Compound; Symmetry; System; Method; Remark; Result
CsCdTlCl6; P312, No. 149; -; DSH; -; calculated direct band gap 5.847 eV
LiBaP; P63/mmc, No. 194; -; GGA-PBEsol; without LO-TO splitting; highest-frequency Γ mode without LO–TO splitting 362 cm⁻¹
ordered Mg0.5Cd0.5O; R3m, No. 160; pressurized to 8 GPa; DFT-LDA; doubtful; total (electronic + ionic) dielectric constant 8
Li2LaAlO4; I-42m, No. 121; -; PET-OMAD-S (machine-learned potential); -; lowest zone-center optical phonon frequency (negative if imaginary) -128.4 cm⁻¹
TaAg2Cu3; P4mm, No. 99; -; AM05+SOC; -; average DOS within approximately ±0.2 eV of the Fermi level 0.504 states/eV per atom
BaSrAu2P2; Imm2, No. 44; -; HSE; -; calculated energy gap 0.0 eV
GaAl4As3Bi2; R3m, No. 160; -; r²SCAN; -; cell volume per atom 26 Å³ per atom
SrLaCu; Cmcm, No. 63; -; MACE-MPA-0 (machine-learned potential); doubtful: it relaxed to a cell whose proportions differ from the given one's by over 8%; bulk modulus B 22 GPa
InGa3NAs3; Pm, No. 6; (010) in-plane biaxial strain of +2%; DFT-LDA; -; calculated energy gap 0.0 eV
Cd2Sc3InO8; R-3m, No. 166; under biaxial strain of -3.6% in the (0001) plane, other dimensions fixed; r²SCAN; -; "lowest zone-center optical phonon frequency (negative if imaginary) 91.36 cm⁻¹; one-third of the trace of the high-frequency dielectric tensor 4.165; long-wavelength index of refraction (isotropic average) 2.041; Δn (ne − no) 0.039"
HfZrS2Se2; Cm, No. 8; uniaxial ε_[010] = +3%, ε⊥ = 0; PET-MAD-S 1.6+D3(BJ) (machine-learned potential); without LO-TO splitting; highest-frequency Γ mode without LO–TO splitting 295 cm⁻¹
stannite-type Cu2CdGeTe4; -; -0.8% uniaxial deformation along [001]; GGA-PBEsol; -; cell volume per atom 28 Å³ per atom